Ti4RuPd (space group P4/mmm) | DFT (LDA) (remark: doubtful: it includes the strain energy of another functional's geometry) | energy of formation -0.49 eV per atom